r2SCAN run on a-InGaZnO4, O atom (of a hydroxyl; neighbours Ga at 1.89 Å (which has 4 O), Ga at 1.89 Å (4 O); H at 1.005 Å; 1.0 Å from the defect) at interstitial H (charge +1; as a hydroxyl; nearest metals Ga at 2.4 Å, Zn at 2.6 Å, Ga at 2.6 Å, Ga at 3.1 Å and Zn at 3.1 Å) (remark: such values missed their lab check; a learned potential made the glass) finished: electric quadrupole coupling constant C_Q of the O-17 nucleus = 6.94 MHz, quadrupolar asymmetry parameter η_Q = 0.50